Computed values

crystal	case	method	remark	total-energy difference E_tot − E_tot(AbbA BcA) [meV per unit cell]	d_int (distance between the layers' facing atomic planes) [Å]	ΔV (top vacuum − bottom vacuum) [mV]
parallel bilayer of MgBr2 on GaSe with its upper layer shifted 7/12 of the cell's long diagonal from AbbA AbC stacking	stacking letters from the bottom up, uppercase anions and lowercase cations, common strained lattice, AbbA BcA at a shift of 1/3	r2SCAN+rVV10	not checked against measurements	7.64	3.392	98.5